Simulation summary

| Compound | Space group | Method | Result |
|---|---|---|---|
| CrO2F2 | P21/c | r²SCAN+rVV10 | b-axis hole effective mass 16 m_e; m_h* (41° from a*) 20 m_e; m_h at 41° to [001] 28 m_e |
| triclinic CoI2·2H2O | #2 | r²SCAN+U+rVV10 | hole effective mass along [100] 0.30 m_e |